Computed values

formula  symmetry  case  theory  remark  result
AgCd2GaS4  I-42m, No. 121  sulfur-site fluorine (FS), Δμ at the growth limit of lowest defect ΔH_f  r2SCAN with HSE06 band edges  -  formation energy with Fermi level at valence band top (charge +1) -0.06 eV; formation energy with Fermi level at valence band top (charge -1) 3.73 eV
HgCd3Te4  P-43m, No. 215  interstitial hydrogen (H_i), Δμ at the growth limit of lowest defect ΔH_f  r2SCAN+rVV10 with HSE06 band edges  further charges may be stable  formation energy with Fermi level at valence band top (charge +1) 1.08 eV; formation energy with Fermi level at valence band top (charge -1) 3.24 eV
CdZn4Te4Se  Imm2, No. 44  cadmium-site lithium (LiCd), Δμ at the growth limit of lowest defect ΔH_f  r2SCAN+rVV10 with HSE06 band edges  -  formation energy with Fermi level at valence band top (charge 0) 0.82 eV; formation energy with Fermi level at valence band top (charge -1) 0.86 eV
IrSbAs  P21/c  P on As's site, in the growth that favours it most  r2SCAN with HSE06 band edges  -  formation energy with Fermi level at valence band top (charge 0) 0.11 eV